First-principles data

Calculations on HfTi2O6 [C2] with SevenNet-l3i5 (machine-learned potential) yield an excess enthalpy over a mechanical mixture of C2/m HfO₂ and C2/m TiO₂ of 11.43 meV atom⁻¹. With MS0, we obtain for Hf₂TiO₆ [C2/m, no. 12] an excess enthalpy over a mechanical mixture of C2/m HfO₂ and C2/m TiO₂ of 5.112 meV atom⁻¹.